DFT results

## the reaction CH2CO* → CH2C* + O* on Rh(100)
harmonic transition-state theory on r2SCAN+rVV10//rev-vdW-DF2 results
remark: the same calculation in rev-vdW-DF2 missed its lab check on barriers
log10 k$_{fwd}$ (s⁻¹) at 200 °C: 0.2
log10 k$_{fwd}$ (s⁻¹) at 300 °C: 2.5
log10 k$_{fwd}$ (s⁻¹) at 400 °C: 4.1
log10 of the reverse reaction rate per site in s⁻¹ at unit coverages and 300 °C: 1.1
log10 of the reactive sticking probability at 300 °C: 0.0

## the reaction Ru(C2H5)Cp(CO)2* → Ru(C2H5)Cp(CO)* + CO* on Ru(10-15) precovered with 11.8 H per nm², 1.69 nm² cell
harmonic transition-state theory on r2SCAN+rVV10//rev-vdW-DF2 results
remark: the same calculation in rev-vdW-DF2 missed its lab check on clean surfaces' barriers; the saddle has no imaginary mode on a rigid slab; may be too fast, as any rise to the separated fragments isn't counted
log10 k$_{fwd}$ (s⁻¹) at 200 °C: 10.7
log10 k$_{fwd}$ (s⁻¹) at 300 °C: 11.1
log10 k$_{fwd}$ (s⁻¹) at 400 °C: 11.3
base-10 logarithm of the reaction probability per incident gas molecule at 300 °C, if not blocked by the layer: 0.0